DFT results

| crystal | case | method | remark | result |
|---|---|---|---|---|
| gaseous VCl2⁺ | triplet, cation of: vanadium dichloride | ωB97X-D3(BJ) | - | zero-point energy 0.069 eV |
| gaseous SbS⁺ | singlet, cation of: antimony monosulfide | ωB97X-D3(BJ) | - | zero-point energy 0.038 eV; harmonic wavenumber 619 cm-1 |
| gaseous RuF6⁻ | quartet, anion of: ruthenium hexafluoride | ωB97X-D3(BJ) | - | zero-point energy 0.377 eV; lowest harmonic wavenumber 198 cm-1; highest harmonic wavenumber 672 cm-1 |
| gaseous Ga(C5Me5)⁺ | doublet, cation of: (pentamethylcyclopentadienyl)gallium | ωB97X-D3(BJ) | a structure keeps a stray imaginary mode | zero-point energy 5.990 eV |
| gaseous Sn(vinyl)2 | name: divinyltin | ωB97X-D3(BJ) | - | zero-point energy 2.262 eV |
| gaseous Mo(CO)5(CNMe)⁺ | doublet, cation of: pentacarbonyl(methyl isocyanide)molybdenum | ωB97X-D3(BJ) | - | zero-point energy 2.414 eV |
| gaseous RhMe(CO)2 | name: dicarbonyl(methyl)rhodium | ωB97X-D3(BJ) | - | zero-point energy 1.406 eV |
| gaseous SOI2⁻ | doublet, anion of: diiodooxosulfur | ωB97X-D3(BJ) | - | zero-point energy 0.119 eV |
| gaseous tfac⁻ | singlet, anion of: the neutral radical of the trifluoroacetylacetonato ligand | ωB97X-D3(BJ) | - | zero-point energy 2.381 eV |
| gaseous Mo(O)MeCl⁻ | doublet, anion of: chloro(methyl)oxomolybdenum | ωB97X-D3(BJ) | - | zero-point energy 1.031 eV; lowest harmonic wavenumber 29 cm-1; highest harmonic wavenumber 3085 cm-1 |
| gaseous InOBr | name: bromooxoindium | ωB97X-D3(BJ) | - | zero-point energy 0.085 eV |
| gaseous BCl⁺ | doublet, cation of: boron monochloride | ωB97X-D3(BJ) | - | zero-point energy 0.072 eV; harmonic wavenumber 1163 cm-1 |
| gaseous Sc(SiH3)Cl2⁻ | doublet, anion of: dichloro(silyl)scandium | ωB97X-D3(BJ) | - | zero-point energy 0.677 eV; lowest harmonic wavenumber 20 cm-1; highest harmonic wavenumber 2097 cm-1 |
| gaseous MoOFCl⁻ | doublet, anion of: chlorofluorooxomolybdenum | ωB97X-D3(BJ) | - | zero-point energy 0.152 eV |
| gaseous PdCl | name: palladium monochloride | ωB97X-D3(BJ) | - | zero-point energy 0.022 eV; harmonic wavenumber 359 cm-1 |
| gaseous SbH2Et⁺ | doublet, cation of: ethyldihydridoantimony | ωB97X-D3(BJ) | - | zero-point energy 2.156 eV |